Crystal	Space group	Case	Theory	Result
RhCd2	P4/mmm	neutral antisite Cd on the Rh sublattice, -0.8% biaxial (001) strain, 24-atom supercell, Cd-rich conditions	PET-OMAD-S (machine-learned potential)	ΔE_f 0.13 eV
Ti2CN	R-3m	P replacing C, 1-in-7 replacement	PBEsol	electronic DOS in a window of about ±0.4 eV centered on the Fermi energy 0.330 states/eV per atom